We ran r²SCAN on S at the Σ9 (114)[1-10] symmetric tilt grain boundary in fcc Cu (substituting for Cu, 3.69 solute atoms per nm²) (remark: a lower structure may exist) and found that its nearest-neighbour S–Cu spacing (minimum) is 2.40 Å, its minimum S–S separation is 2.53 Å, its Bader-analysis charge state of the sulfur solute (negative = electrons gained) is -0.59 e and its solute-induced expansion normal to the boundary (relative to the clean boundary) is 0.14 Å.